Calculated properties

bare (0001) face of beta-Si3N4, surface N atom (bonded to 2 Si, and to O of the adsorbate; 0.3 Å below the adsorbate-free surface's top heavy atom) beside intact adsorbed O2, coverage = 0.67/nm2 by HSE06 ΔSCF on r2SCAN+rVV10 geometries (remark: its lab check passed, but had no case like this; the surface is metastable, as it has a lower form; at best metastable, as a reacted form is lower) -> N 1s core-level binding energy (CLBE, from the surface's pre-adsorption vacuum level, aligned to one measured peak) 405.33 eV, E_B(N 1s) − E_B(substrate N 1s) 2.67 eV
silanol-terminated SiO2 (α-cristobalite, (101) face) with 4.9 single ≡Si–OH sites per nm², N atom (in a molecule with no bond to the surface; bonded to 2 C and Hf; one of 4 alike) of intact adsorbed Hf(NEtMe)4, coverage = 0.61/nm2 by r2SCAN ΔSCF on r2SCAN+rVV10 geometries (remark: its lab check passed, but had no case like this; at best metastable, as a reacted form is lower) -> N 1s core-level binding energy (CLBE, from the surface's pre-adsorption vacuum level, aligned to one measured peak) 402.96 eV
AlN(10-10) with one NH2 adsorbed at each top-layer Al site and one H at each top-layer N site, surface N atom (bonded to H and Al, and to Hf of the adsorbate; 0.1 Å above the adsorbate-free surface's top heavy atom) beside the adsorbed product of the step N-H* + N-Hf(NH2)3* → (N)2Hf(NH2)2* + NH3 (earlier: HfCl4 binds at N-H and loses Cl as HCl, then NH3 replaces the grafted group's Cl with NH2, releasing HCl (three times)), coverage = 1.08/nm2 by HSE06 ΔSCF on r2SCAN+rVV10 geometries (remark: its lab check passed, but had no case like this; the product may have lower forms) -> N 1s core-level binding energy (CLBE, from the surface's pre-adsorption vacuum level, aligned to one measured peak) 400.73 eV, E_B(N 1s) − E_B(substrate N 1s) -0.21 eV
GaN(10-10), with one OH on each top Ga and one H on each top N, surface N atom (bonded to 4 Ga; 2.6 Å below the surface's top heavy atom; one of 6 alike) by r2SCAN ΔSCF on r2SCAN+rVV10 geometries (remark: its lab check passed, but had no case like this) -> binding energy E_b of the nitrogen 1s level with respect to the vacuum level on a scale anchored to one measured peak 402.27 eV, E_B(N 1s) − E_B(substrate N 1s) 0.09 eV, ΔBE_initial(N 1s) vs. substrate peak -0.07 eV, N 1s XPS shift due to final-state effects, measured from the substrate's own peak 0.16 eV
hydroxylated monoclinic HfO2 (-111) facet with 2.3 terminal OH and 2.3 μ-OH groups per nm², N atom (bonded to 2 H and C, and to Hf of the surface; donating an H bond to O) of intact adsorbed aniline, coverage = 0.76/nm2 by PBEsol ΔSCF on r2SCAN+rVV10 geometries (remark: its lab check passed, but had no case like this) -> N 1s core-level binding energy (CLBE, from the surface's pre-adsorption vacuum level, aligned to one measured peak) 404.79 eV
bare RuAl (110) substrate, N atom (in C2H7NSi; bonded to 2 C and Si, and to Al of the surface) of reacted SiH3(NMe2) (split into C2H7NSi (on Al and Ru) and 2 × H (on Ru)), coverage = 1.00/nm2 by r2SCAN ΔSCF on r2SCAN+rVV10 geometries (remark: its lab check passed, but had no case like this; other products may be lower) -> Fermi-referenced N 1s XPS binding energy calibrated to a single measured peak 398.47 eV
hydroxylated alpha-phase Al2O3 (0001) with 15.3 × 10¹⁴ bridging OH groups per cm², N atom (in C3H8HfN; bonded to 2 C and Hf) of the adsorbed product of the step O-H* + (O)2Hf(NEtMe)2* → (O)3Hf(NEtMe)* + HNEtMe (earlier: Hf(NEtMe)4 binds at O-H and loses NEtMe as HNEtMe, then the grafted group loses NEtMe as HNEtMe to another O-H), coverage = 0.73/nm2 by PBEsol ΔSCF on r2SCAN+rVV10 geometries (remark: its lab check passed, but had no case like this; the product may have lower forms) -> N 1s core-level binding energy (CLBE, from the surface's pre-adsorption vacuum level, aligned to one measured peak) 401.78 eV
Ru(0001), with a quarter layer of O in hcp hollows (2×2), N atom (bonded to 2 C and Si) of intact adsorbed SiMe3(NMe2), coverage 0.99 per nm² by PBEsol ΔSCF on r2SCAN+rVV10 geometries (remark: its lab check passed, but had no case like this) -> Fermi-referenced N 1s XPS binding energy calibrated to a single measured peak 398.47 eV
clean Co(0001), N atom (bonded to 2 C and Si, and to Co of the surface; one of 2 alike) of intact adsorbed SiMe2(NMe2)2, coverage = 1.19/nm2 by r2SCAN ΔSCF on r2SCAN+rVV10 geometries (remark: its lab check passed, but had no case like this; the hole is probably overscreened in this small cell) -> Fermi-referenced N 1s XPS binding energy calibrated to a single measured peak 399.55 eV
bare NiSi(010), in the setting Pnma, whose b is the shortest axis, N atom (bonded to 2 C and Si, and to Si of the surface) of intact adsorbed SiMe3(NMe2), coverage 0.89 per nm² by r2SCAN ΔSCF on r2SCAN+rVV10 geometries (remark: its lab check passed, but had no case like this; the thin slab distorts; the surface is metastable, as it has a lower form) -> Fermi-referenced N 1s XPS binding energy calibrated to a single measured peak 400.31 eV
TiN(111), with a full layer of NH in the places of the next N, surface N atom (bonded to 3 Ti, and to Hf of the adsorbate; level with the adsorbate-free surface's top heavy atom) beside the adsorbed product of the step N-H* + HfCl4 → N-HfCl3* + HCl, coverage 1.08 per nm² by r2SCAN ΔSCF on r2SCAN+rVV10 geometries (remark: its lab check passed, but had no case like this; an idealized termination; the product may have lower forms) -> Fermi-referenced N 1s XPS binding energy calibrated to a single measured peak 395.99 eV, E_B(N 1s) − E_B(substrate N 1s) -1.23 eV, ΔBE_initial(N 1s) vs. substrate peak -1.26 eV, N 1s XPS shift due to final-state effects, measured from the substrate's own peak 0.03 eV
pristine am-InGaZnO4 surface, N atom (bonded to 2 C and Hf, and to Ga of the surface) of intact adsorbed HfCp(NMe2)3, coverage = 0.86/nm2 by PBEsol ΔSCF on r2SCAN+rVV10 geometries (remark: its lab check passed, but had no case like this; one small patch, and a learned potential made the glass) -> N 1s core-level binding energy (CLBE, from the surface's pre-adsorption vacuum level, aligned to one measured peak) 404.22 eV
clean Mo(110), N atom (in C4H12NSi; bonded to 2 C and Si, and to Mo of the surface) of reacted SiMe3(NMe2) (split into C4H12NSi (on Mo) and CH3 (on Mo)), coverage = 0.89/nm2 by RPBE ΔSCF on r2SCAN+rVV10 geometries (remark: its lab check passed, but had no case like this; other products may be lower) -> Fermi-referenced N 1s XPS binding energy calibrated to a single measured peak 399.15 eV
clean CoSi2(111) with the surface stacking sequence Si/Co/Si, N atom (bonded to N and O) of intact adsorbed N2O, coverage = 0.91/nm2 by RPBE ΔSCF on r2SCAN+rVV10 geometries (remark: its lab check passed, but had no case like this; at best metastable, as a reacted form is lower) -> Fermi-referenced N 1s XPS binding energy calibrated to a single measured peak 399.49 eV
TaN(001)/m-HfO2(001)/TaN(001) stack, mean line of the regular N atoms inside the electrode in a stack by r2SCAN ΔSCF (remark: one small model of the interface; the stack has a lower, rebuilt form) -> XPS binding energy of N 1s with respect to the Fermi level, calibrated to a single experimental line 397.71 eV
gaseous tris(dimethylamido)gallium (Ga(NMe2)3), N atom (bonded to 2 C and Ga; one of 3 alike), isolated, in vacuum by r2SCAN ΔSCF on r2SCAN+rVV10 geometries (remark: its lab check passed, but lacked some of these elements) -> binding energy E_b of the nitrogen 1s level with respect to the vacuum level on a scale anchored to one measured peak 403.54 eV, XPS chemical shift of N 1s vs. N bonded to 3 H in NH3(g) -1.98 eV, N 1s initial-state shift vs. N bound to 3 H in NH3(g) 0.08 eV, N 1s BE shift due to final-state effects, referenced to N with 3 bonded H neighbors in NH3 vapor -2.06 eV
clean cubic TaN(100) in a distorted geometry, N atom (bonded to 2 C and Si, and to Ta of the surface; one of 2 alike) of intact adsorbed SiMe2(NMe2)2, coverage = 0.65/nm2 by PBEsol ΔSCF on r2SCAN+rVV10 geometries (remark: its lab check passed, but had no case like this; the thin slab distorts; the surface is metastable, as it has a lower form; partly dissociated, with a bond stretched by over 18%; the slab is probably too thin, so it may be 0.4 eV off; the hole is probably overscreened in this small cell) -> Fermi-referenced N 1s XPS binding energy calibrated to a single measured peak 399.40 eV, E_B(N 1s) − E_B(substrate N 1s) 0.76 eV
sandwich of non-crystalline ZrO2 between TiN(001) slabs (oxygen content raised by 5.2 atoms per nm²), mean line of the regular N atoms inside the electrode in a stack by PBEsol ΔSCF on r2SCAN geometries (remark: one small model of the interface) -> XPS binding energy of N 1s with respect to the Fermi level, calibrated to a single experimental line 397.49 eV